DFT results

[rev-vdW-DF2 on r²SCAN+rVV10 geometries] one H2 molecule on free-standing graphene with a divacancy (remark: r2SCAN+rVV10 missed its lab check on the few such cases measured; bonds of the sheet break open; one such state, which may not be the lowest): energy relative to the free gas (dissociated and chemisorbed) = -2.10 eV
[transition-state theory on rev-vdW-DF2//r²SCAN+rVV10] In0.5Ga0.5P(001) 2×2 surface under H coverage, reaction Zn(CH3)2(g) + H* → ZnCH3* + CH4(g) (exchange with a surface group; the molecule's C atom bonds to the surface group's H atom, and the rest of the molecule stays on the surface) at a surface P atom, a single H on every dimer, surface cell of 1.28 nm² (remark: not checked against measurements; one random arrangement of the alloy): log₁₀ of the rate of crossing the barrier from the gas, per free site, in s⁻¹, at p = 1 Torr and T = 400 °C = -1.7, log₁₀ of the rate of crossing the barrier from the gas, per free site, in s⁻¹, at p = 1 Torr and T = 550 °C = -1.0, log₁₀ of the rate of crossing the barrier from the gas, per free site, in s⁻¹, at p = 1 Torr and T = 700 °C = -0.4, lg(k/s⁻¹), adsorbed state → TS, at 400 °C = 6.4, lg(k/s⁻¹), adsorbed state → TS, at 550 °C = 7.6, lg(k/s⁻¹), adsorbed state → TS, at 700 °C = 8.4